Calculations on MgCd4ZnTe6 (P3m1) with PET-MAD-S 1.6 (machine-learned potential) yield a bulk modulus of 38 GPa.